Calculated properties

When a (001)-oriented MoYC$_2$ surface in Pnma, No. 62 is calculated with PBEsol, the surface energy is 1.98 J/m².
When InAgBa$_2$O$_4$ in P4/mbm, No. 127 is calculated with r2SCAN, the shear modulus is 26 GPa and the Young's modulus is 71 GPa.